Calculated properties

At the PBEsol0 level, rhombohedral Ga5 P3 Sb2 (R3m, rhombohedral) shows a V/N of 22.9 Å^3/atom.
At the PBEsol level, trigonal Cs2 F6 Pb1 (P-3m1, trigonal) shows a compression modulus of 22 GPa.
At the rVV10 level, monoclinic Pt1 S2 Se1 Sn1 (C2/m, monoclinic) shows a V/N of 25.4 Å^3/atom.
According to LDA, orthorhombic N2 Ta1 W1 (Cmc21, orthorhombic) has a V/N of 10.2 Å^3/atom.